{"formula": "wurtzite (B4) ZnO with a bare (10-10) surface", "case": "Si atom (in SiH2; bonded to 2 H, and to 2 O of the surface) of the adsorbed product of the step SiH3* → SiH2* + H* (earlier: SiH3(NiPr2) dissociates at its bond to NiPr2), areal coverage of 0.75 per square nanometer", "xc": "r2SCAN ΔSCF on r2SCAN+rVV10 geometries", "remark": "not checked against measurements; the product may have lower forms", "Si 2p3/2 BE shift from the gas-phase SiH₃(NiPr₂) value for Si with bonds to 3 H and N [eV]": 0.10, "silicon 2p3/2 initial-state core-level shift relative to Si bonded to 3 H and N in gaseous SiH₃(NiPr₂) [eV]": 1.38, "final-state part of the Si 2p3/2 binding-energy shift vs. Si bonded to 3 H and N in gas-phase SiH₃(NiPr₂) [eV]": -1.28}